With r2SCAN meta-GGA, we obtain for Fe2ScSe4 (P-1) a maximum local magnetic moment of 3.50 μ_B, a saturation magnetic polarisation Js of 0.00 T and an energetic preference for ferromagnetism over the lowest-lying alternative ordering of -117 meV per magnetic atom.

Calculations on YSc2N3 (P-3m1) with DD-RSH-CAM with spin-orbit coupling yield a calculated electronic band gap of 0.91 eV.